DFT results

| Compound | Symmetry | Case | Functional | Remark | Result |
|---|---|---|---|---|---|
| Tl4EuSr | P-6m2 | periodic 1/1 multilayer | LAK | - | largest single-site spin moment (m_max) 6.517 μ_B |
| AlInPSb | Pmm2 | - | LAK | - | computed E_gap 0.76 eV |
| ordered ZnSe0.5Te0.5 | P-4m2 | - | PET-OMat-S (machine-learned potential) | - | V/N 26.5 Å^3/atom |
| SnZrSe2S2 | P2/m | periodic 4/4 multilayer | DFT-PBEsol | - | computed E_gap 0.00 eV |
| Sn2PdNiCu2Ag2 | Pm | periodic 1/1 multilayer | DFT-PBEsol | - | average distance d_avg from Ni to the 12 nearest atoms 2.787 Å; average distance d_avg from Pd to the 12 nearest atoms 2.798 Å |
| TiSeS | P-3m1 | periodic 2/2 multilayer | PBE+D3(BJ) | - | V/N 19.1 Å^3/atom |
| CdHgZn2Te4 | P3m1 | 2 + 2 superlattice | DFT (LDA) | - | formation energy from the elements -0.31 eV/atom |
| GeSb2S4 | - | freestanding sheet | DFT-HSE06 | - | computed E_gap 0.47 eV |
| ZnPdHf2 | P4/mmm | - | MACE-MPA-0 (machine-learned potential) | - | GH 42.25 GPa; E_Hill 113.1 GPa; C11 147.9 GPa; C12 109.8 GPa; C13 98.53 GPa; C33 145.4 GPa |
| Zr2Ta2Si3Ge | Pm | - | DFT-r2SCAN | doubtful: it includes the strain energy of another functional's geometry | formation energy from the elements -0.36 eV/atom |
| WTiC | P3m1 | - | MACE-MPA-0 (machine-learned potential) | - | formation energy from the elements -0.49 eV/atom |
| ordered In0.5Ga0.5S | - | freestanding sheet, bilayer, parallel stacking, S above a hollow site | DFT-HSE06 | - | computed Eg^dir 2.432 eV |